{"compound": "hydrogenated amorphous carbon (a-C:H, 36 at.% H, C₉₆H₅₄ cell)", "system": "reaction C=C + NH3 → C(NH2)-CH of one molecule with one C=C bond, at one 1.36 Å bond picked for a low transition state, with the attacked C bonded to 3 C, and the double bond's other C to 3 C at angles of 117° and 124° to the bond, with the molecule beside it, before it reacts", "method": "r2SCAN+rVV10", "remark": "the glass is a bond-switching model", "distance from the attacked C to the double bond's other C [Å]": 1.35, "distance between the attacked C and the N of the molecule [angstrom]": 2.72, "d(N_molecule–H_transferred) [angstrom]": 1.02, "distance from the double bond's other C to the transferred H [Å]": 2.96}